Simulation summary

Compound  Symmetry  Theory  DOS at the Fermi level [per eV per atom]
AmCuTlSe3  Cmcm, No. 63  r2SCAN+rVV10  0.48
Zr2Pd2P3  C2/m  r²SCAN  0.26
Sn3Pt4LaSr2  P-4m2, No. 115  r²SCAN  0.45
Co3Mg2Ge  P63/mmc, No. 194  r²SCAN  0.66
ZnRh14Fe  Amm2, No. 38  r²SCAN  1.18
AgPd8Te2  Cm, No. 8  r²SCAN  0.51
Sr2RhPd3Sn4  P-4m2  r²SCAN  0.56
Np2RaF11  Ibam, No. 72  r2SCAN+U  0.75
PtPdY2  P21/m, No. 11  r²SCAN  0.60
AlAuTa2  Pmmm, No. 47  r²SCAN  0.47
GaBa5Si2  I4/mcm, No. 140  r²SCAN  0.49
Li4Yb3Ge2N6  C2/m  r²SCAN  0.097
Co2TiScSb2  Pmn21, No. 31  r²SCAN  0.99
Ga2ZnIr  Cmcm, No. 63  r²SCAN  0.35
Pt2Ag5Au4  P2/m  r²SCAN  0.31
Sn4InMg3  P4/mmm, No. 123  r²SCAN  0.45
Ti2MoGe  P4/mmm  r²SCAN  0.48
Ti2Nb4C3As3  C2/c  r²SCAN  0.25
Zn4MoTi5  P4/mmm, No. 123  r²SCAN  0.55
Zn6Cu3Pd  P21/m, No. 11  r²SCAN  0.25
ZrTi2SnC  P4/mmm  r²SCAN  0.36
Cu2TiMg  Fm-3m, No. 225  r²SCAN  0.50
RhBa2O4  I4/mmm, No. 139  r²SCAN  0.40
Ir5Mn2GeB2  P4/mbm, No. 127  r²SCAN  0.16